Simulation summary

Compound & Symmetry & Case & Functional & Remark & Result \\
\hline
Mn2Fe3VO8 & R-3m & - & r2SCAN+U & - & net magnetic moment μ 0.2 μ_B/atom \\
Li$_2$SrGeTe$_4$ & I$\bar{4}$2m, #121 & - & AFQMC on cohesion (against r2SCAN+rVV10) & - & auxiliary-field quantum Monte Carlo correction to the cohesive energy -0.09 eV per atom \\
Ge(TeO$_3$)$_2$ & P2$_1$/c, #14 & - & r2SCAN+rVV10 & - & E$_{form}$ -1.4 eV per atom \\
Mn$_2$Cr$_3$S$_6$ & C2/m, #12 & - & r²SCAN & - & E$_{form}$ -1.0 eV per atom \\
Ta$_2$NiRu & Fm$\bar{3}$m, #225 & - & r²SCAN & - & crystal density 14.36 g/cm³; cohesion energy 6.88 eV per atom; electronic DOS g(E$_F$) 1.00 per eV per atom \\
LiEuF$_3$ & P6$_3$/mmc, #194 & - & r2SCAN+rVV10 & the magnetic order is undecided & largest site-resolved magnetic moment 6.76 μB; spontaneous magnetization 1.12 T; magnitude of the spin polarization at the Fermi level 98 %; FM stabilisation energy against the most favourable competing order 1 meV per magnetic atom \\
InBr & Pm$\bar{3}$m, #221 & - & HSEsol & - & net magnetic moment μ 0.0 μ_B/atom \\
antifluorite Na$_2$O & - & - & r²SCAN & - & calculated VBM–CBM gap 2.6 eV \\
Tl$_3$FeF$_6$ & P2$_1$/c, #14 & - & r2SCAN+U & - & largest site-resolved magnetic moment 4.08 μB; spontaneous magnetization 0.00 T; FM stabilisation energy against the most favourable competing order -2 meV per magnetic atom \\
TlAgS & Pnma, #62 & - & r²SCAN & - & net magnetic moment μ 0.0 μ_B/atom \\
VF$_2$ & I4$_1$/amd, #141 & bands: r2scan & constrained RPA (on r2SCAN's bands without spin) & - & partially screened Coulomb interaction U of the frontier d bands (cRPA) 7.0 eV; Hund's exchange J$_H$ of the frontier d bands from constrained RPA 0.52 eV; U_cRPA/W for the frontier d states 4.66; ion-to-ion electron-transfer cost over the orbitals' spread due to hopping 7.36 \\
Fe$_7$Ge$_4$O$_{16}$ & P2/m, #10 & - & r2SCAN+U & - & crystal density 5.32 g/cm³; decomposition energy (negative if stable) 26 meV per atom \\